According to r2SCAN+rVV10, CoHfSi(010) (space group Pnma) (thickness t = 3.8 Å) has an electronic density of states near the Fermi level (within about 0.2 eV) of 0.929 states/eV per atom. At the LDA level, the (100) surface of YNi2Al2 (space group I4/mmm) (7.9 Å film) (remark: doubtful) shows an electronic density of states near the Fermi level (within about 0.2 eV) of 0.688 states/eV per atom.